DFT results

1. freestanding Hf₀.₅Zr₀.₅O₂ membrane with (100) faces and 6 cation layers, derived from the polar oIII polymorph (Pca2_1), polar axis c, Hf and Zr in alternate planes, 1×2 cell, bare, doped with 1 Si for Hf per 51 Å² cell, dopants in the second cation layer at the face with the lower vacuum level before doping: r²SCAN+rVV10 (remark: not checked against measurements; the doped film is only metastable) ⟨ECoN⟩ of Si 4.0, average Si bond length 1.667 Å, average Bader charge on the silicon atoms 3.20 e, mean change of the bond vectors well away from the dopants 0.05 Å
2. a free-standing (-111) film of 6 cation layers cut from monoclinic (P21/c) HfO2, 2×1 cell, bare, doped with 1 Si for Hf per 87 Å² cell, dopants in the outermost cation layer: r²SCAN+rVV10 (remark: not checked against measurements) ⟨ECoN⟩ of Si 4.0, average Si bond length 1.641 Å, average Bader charge on the silicon atoms 3.19 e, mean change of the bond vectors well away from the dopants 0.01 Å